{"compound": "GaMgAgSe3", "space_group": "I-42d", "method": "r2SCAN+rVV10", "theoretical density [g/cc]": 4.87, "energy above the lowest-energy combination of other phases [meV atom⁻¹]": 19, "atomisation energy per atom [eV/atom]": 3.50}
{"compound": "Sc7Ge2Te2", "space_group": "Imm2", "method": "r2SCAN+rVV10", "theoretical density [g/cc]": 4.86, "energy above the lowest-energy combination of other phases [meV atom⁻¹]": 41, "atomisation energy per atom [eV/atom]": 4.81, "density of states at the Fermi level [per eV per atom]": 0.57}